{"formula": "La₃Ni₄Ge₂", "sg": "C2/m, monoclinic", "xc": "r2SCAN", "electrons per atom (filled shells, La 5d)": 2.2, "band centre from the Fermi level (filled shells, La 5d) [eV]": -2.20, "electrons per atom (filled shells, La 4f)": 0.2, "band centre from the Fermi level (filled shells, La 4f) [eV]": -1.46, "electrons per atom (filled shells, Ni 3d)": 8.9, "band centre from the Fermi level (filled shells, Ni 3d) [eV]": -1.72}
{"formula": "NaTl(SeO₄)₂", "sg": "C2/m, monoclinic", "xc": "r2SCAN", "electrons per atom (filled shells, O 2p)": 4.9, "band centre from the valence band top (filled shells, O 2p) [eV]": -2.23}
{"formula": "CsTlZnCl₄", "sg": "P2₁/m, monoclinic", "xc": "r2SCAN+rVV10", "electrons per atom (filled shells, Cs 5p)": 6.0, "band centre from the valence band top (filled shells, Cs 5p) [eV]": -6.51, "electrons per atom (filled shells, Tl 6s)": 2.0, "band centre from the valence band top (filled shells, Tl 6s) [eV]": -2.92, "electrons per atom (filled shells, Tl 6p)": 0.8, "electrons per atom (filled shells, Zn 3d)": 10}
{"formula": "NiTa2Te2O10", "sg": "P-1", "xc": "r2SCAN+U", "electrons per atom (filled shells, Ni 3d)": 8.2, "band centre from the valence band top (filled shells, Ni 3d) [eV]": -2.28, "electrons per atom (filled shells, Ta 5d)": 2.4, "band centre from the valence band top (filled shells, Ta 5d) [eV]": -3.83, "electrons per atom (filled shells, Te 5s)": 1.4, "band centre from the valence band top (filled shells, Te 5s) [eV]": -8.31}
{"formula": "PrCu4Al8", "sg": "I4/mmm", "xc": "r2SCAN", "electrons per atom (filled shells, Pr 5d)": 2.8, "band centre from the Fermi level (filled shells, Pr 5d) [eV]": -2.87, "electrons per atom (filled shells, Cu 3d)": 9.7, "band centre from the Fermi level (filled shells, Cu 3d) [eV]": -4.30, "electrons per atom (filled shells, Al 3p)": 2.3, "band centre from the Fermi level (filled shells, Al 3p) [eV]": -4.31}
{"formula": "WSe₂", "sg": "C2/m, monoclinic", "xc": "r2SCAN+rVV10", "electrons per atom (filled shells, W 5d)": 4.9, "band centre from the Fermi level (filled shells, W 5d) [eV]": -3.15, "electrons per atom (filled shells, Se 4p)": 4.3, "band centre from the Fermi level (filled shells, Se 4p) [eV]": -3.45}
{"formula": "C₉H₁₂N₄O₂S", "sg": "C2/m, monoclinic", "xc": "r2SCAN+rVV10", "electrons per atom (filled shells, N 2p)": 3.7, "band centre from the valence band top (filled shells, N 2p) [eV]": -5.24, "electrons per atom (filled shells, S 3p)": 4.3, "band centre from the valence band top (filled shells, S 3p) [eV]": -1.32}
{"formula": "Cr2P", "sg": "P-62m", "xc": "r2SCAN", "electrons per atom (filled shells, Cr 3d)": 5.1, "band centre from the Fermi level (filled shells, Cr 3d) [eV]": -2.22, "electrons per atom (filled shells, P 3p)": 3.9, "band centre from the Fermi level (filled shells, P 3p) [eV]": -4.81}
{"formula": "Ce2SiO4Se", "sg": "Pbcm", "xc": "r2SCAN+U", "electrons per atom (filled shells, Ce 5d)": 1.3, "band centre from the valence band top (filled shells, Ce 5d) [eV]": -4.51, "electrons per atom (filled shells, Ce 4f)": 1.2, "band centre from the valence band top (filled shells, Ce 4f) [eV]": -0.31, "electrons per atom (filled shells, Si 3p)": 0.8, "band centre from the valence band top (filled shells, Si 3p) [eV]": -6.56}
{"formula": "C₆H₆N₂O₂", "sg": "P2₁/c, monoclinic", "xc": "r2SCAN+rVV10", "electrons per atom (filled shells, N 2p)": 3.9, "band centre from the valence band top (filled shells, N 2p) [eV]": -6.16}
{"formula": "AcPdRuO₆", "sg": "P-31c, trigonal", "xc": "r2SCAN", "electrons per atom (filled shells, Pd 4d)": 7.8, "band centre from the valence band top (filled shells, Pd 4d) [eV]": -3.93, "electrons per atom (filled shells, Ac 6d)": 0.9, "band centre from the valence band top (filled shells, Ac 6d) [eV]": -3.55, "electrons per atom (filled shells, Ac 5f)": 0.4, "band centre from the valence band top (filled shells, Ac 5f) [eV]": -2.90}
{"formula": "Hf6NiAl2", "sg": "P-62m", "xc": "r2SCAN", "electrons per atom (filled shells, Hf 5d)": 3.0, "band centre from the Fermi level (filled shells, Hf 5d) [eV]": -1.65, "electrons per atom (filled shells, Ni 3d)": 8.7, "band centre from the Fermi level (filled shells, Ni 3d) [eV]": -2.73, "electrons per atom (filled shells, Al 3p)": 2.4, "band centre from the Fermi level (filled shells, Al 3p) [eV]": -2.27}
{"formula": "ordered LaPd₂Sn₁.₅Ge₀.₅", "sg": "P-4m2, tetragonal", "xc": "r2SCAN", "electrons per atom (filled shells, Ge 4p)": 2.8, "band centre from the Fermi level (filled shells, Ge 4p) [eV]": -3.00}
{"formula": "C₉H₁₀CoO₉", "sg": "P-1, triclinic", "xc": "r2SCAN+U+rVV10", "electrons per atom (filled shells, Co 3d)": 7.2, "band centre from the valence band top (filled shells, Co 3d) [eV]": -2.29, "electrons per atom (filled shells, H 1s)": 0.5, "band centre from the valence band top (filled shells, H 1s) [eV]": -7.11, "electrons per atom (filled shells, C 2p)": 2.4, "band centre from the valence band top (filled shells, C 2p) [eV]": -5.25}
{"formula": "AgPdP2O7", "sg": "C2", "xc": "r2SCAN", "electrons per atom (filled shells, Ag 4d)": 9.6, "band centre from the valence band top (filled shells, Ag 4d) [eV]": -2.34, "electrons per atom (filled shells, Pd 4d)": 8.3, "band centre from the valence band top (filled shells, Pd 4d) [eV]": -2.46, "electrons per atom (filled shells, P 3p)": 1.1, "band centre from the valence band top (filled shells, P 3p) [eV]": -6.52}
{"formula": "Ti2Ni2Pt2ZnAl", "sg": "P-4m2", "xc": "r2SCAN", "electrons per atom (filled shells, Zn 3d)": 10, "band centre from the Fermi level (filled shells, Zn 3d) [eV]": -7.51, "electrons per atom (filled shells, Al 3p)": 2.6, "band centre from the Fermi level (filled shells, Al 3p) [eV]": -4.07}
{"formula": "Bi₄F₁₅", "sg": "R-3c, rhombohedral", "xc": "r2SCAN", "electrons per atom (filled shells, Bi 6s)": 1.5, "band centre from the Fermi level (filled shells, Bi 6s) [eV]": -7.88, "electrons per atom (filled shells, Bi 6p)": 0.9, "band centre from the Fermi level (filled shells, Bi 6p) [eV]": -4.80, "electrons per atom (filled shells, F 2p)": 5.6, "band centre from the Fermi level (filled shells, F 2p) [eV]": -3.20}
{"formula": "ordered Sc₂CTe₀.₅Se₀.₅", "sg": "P-6m2, hexagonal", "xc": "r2SCAN", "electrons per atom (filled shells, Sc 3d)": 1.7, "band centre from the Fermi level (filled shells, Sc 3d) [eV]": -2.89, "electrons per atom (filled shells, C 2p)": 3.6, "band centre from the Fermi level (filled shells, C 2p) [eV]": -2.15, "electrons per atom (filled shells, Te 5s)": 1.7, "band centre from the Fermi level (filled shells, Te 5s) [eV]": -11.82}
{"formula": "Ba₂ReH₇", "sg": "Fmm2, orthorhombic", "xc": "r2SCAN", "electrons per atom (filled shells, Ba 5p)": 6.0, "band centre from the valence band top (filled shells, Ba 5p) [eV]": -13.28, "electrons per atom (filled shells, Re 5d)": 6.5, "band centre from the valence band top (filled shells, Re 5d) [eV]": -1.90, "electrons per atom (filled shells, H 1s)": 1.3, "band centre from the valence band top (filled shells, H 1s) [eV]": -3.80}
{"formula": "GaH₄Br", "sg": "P1, triclinic", "xc": "r2SCAN+rVV10", "electrons per atom (filled shells, Ga 4s)": 1.9, "band centre from the valence band top (filled shells, Ga 4s) [eV]": -2.94, "electrons per atom (filled shells, Ga 4p)": 0.9, "electrons per atom (filled shells, H 1s)": 1.0, "band centre from the valence band top (filled shells, H 1s) [eV]": -4.98, "electrons per atom (filled shells, Br 4p)": 5.3}
{"formula": "Sc₅Zn₂Ga₅", "sg": "Immm, orthorhombic", "xc": "r2SCAN", "electrons per atom (filled shells, Sc 3d)": 1.9, "band centre from the Fermi level (filled shells, Sc 3d) [eV]": -1.74, "electrons per atom (filled shells, Zn 3d)": 9.9, "band centre from the Fermi level (filled shells, Zn 3d) [eV]": -7.75, "electrons per atom (filled shells, Ga 4s)": 1.2, "band centre from the Fermi level (filled shells, Ga 4s) [eV]": -6.81}
{"formula": "PrNiC₂", "sg": "Amm2, orthorhombic", "xc": "r2SCAN", "electrons per atom (filled shells, Pr 5d)": 2.1, "band centre from the Fermi level (filled shells, Pr 5d) [eV]": -3.46, "electrons per atom (filled shells, Ni 3d)": 8.7, "band centre from the Fermi level (filled shells, Ni 3d) [eV]": -2.59, "electrons per atom (filled shells, C 2p)": 3.2, "band centre from the Fermi level (filled shells, C 2p) [eV]": -5.31}
{"formula": "TiVAs₂", "sg": "P-3m1, trigonal", "xc": "r2SCAN", "electrons per atom (filled shells, As 4p)": 3.9, "band centre from the Fermi level (filled shells, As 4p) [eV]": -3.43}
{"formula": "La₂O₂(SO₄)", "sg": "I-42m, tetragonal", "xc": "r2SCAN", "electrons per atom (filled shells, O 2p)": 4.8, "band centre from the valence band top (filled shells, O 2p) [eV]": -2.05}
{"formula": "Sb₂CNH₃F₁₄", "sg": "P2₁/m, monoclinic", "xc": "r2SCAN+rVV10", "electrons per atom (filled shells, N 2p)": 4.1, "band centre from the valence band top (filled shells, N 2p) [eV]": -5.32, "electrons per atom (filled shells, H 1s)": 0.4, "band centre from the valence band top (filled shells, H 1s) [eV]": -5.65, "electrons per atom (filled shells, F 2p)": 5.5, "band centre from the valence band top (filled shells, F 2p) [eV]": -1.65}
{"formula": "PbYbCuSe₃", "sg": "Cmcm, orthorhombic", "xc": "r2SCAN", "electrons per atom (filled shells, Cu 3d)": 9.7, "band centre from the Fermi level (filled shells, Cu 3d) [eV]": -2.09, "electrons per atom (filled shells, Se 4p)": 4.6, "band centre from the Fermi level (filled shells, Se 4p) [eV]": -2.55}
{"formula": "CdBr2", "sg": "P63mc", "xc": "r2SCAN+rVV10", "electrons per atom (filled shells, Cd 4d)": 10, "band centre from the valence band top (filled shells, Cd 4d) [eV]": -6.94, "electrons per atom (filled shells, Br 4p)": 5.6, "band centre from the valence band top (filled shells, Br 4p) [eV]": -1.37}
{"formula": "melilite-type Sr₂MnGe₂O₇", "xc": "r2SCAN+U", "electrons per atom (filled shells, Mn 3d)": 5.2, "band centre from the valence band top (filled shells, Mn 3d) [eV]": -1.74, "electrons per atom (filled shells, Ge 4s)": 0.5, "band centre from the valence band top (filled shells, Ge 4s) [eV]": -7.76, "electrons per atom (filled shells, Ge 4p)": 1.0, "band centre from the valence band top (filled shells, Ge 4p) [eV]": -4.85}
{"formula": "C3H4FeO5", "sg": "Pc", "xc": "r2SCAN+U+rVV10", "electrons per atom (filled shells, Fe 3d)": 6.2, "band centre from the valence band top (filled shells, Fe 3d) [eV]": -3.15, "electrons per atom (filled shells, H 1s)": 0.5, "band centre from the valence band top (filled shells, H 1s) [eV]": -5.60, "electrons per atom (filled shells, C 2p)": 2.0, "band centre from the valence band top (filled shells, C 2p) [eV]": -6.45}
{"formula": "Pu₃Sb", "sg": "Pm-3m, cubic", "xc": "r2SCAN+rVV10", "electrons per atom (filled shells, Sb 5p)": 3.1, "band centre from the Fermi level (filled shells, Sb 5p) [eV]": -3.35}
{"formula": "SrAu₂Zn₃", "sg": "C2/m, monoclinic", "xc": "r2SCAN", "electrons per atom (filled shells, Au 5d)": 9.8, "band centre from the Fermi level (filled shells, Au 5d) [eV]": -4.97, "electrons per atom (filled shells, Zn 3d)": 10, "band centre from the Fermi level (filled shells, Zn 3d) [eV]": -7.64}
{"formula": "Y₂RuPt₃Si₄", "sg": "P-4m2, tetragonal", "xc": "r2SCAN", "electrons per atom (filled shells, Si 3p)": 2.9, "band centre from the Fermi level (filled shells, Si 3p) [eV]": -4.33}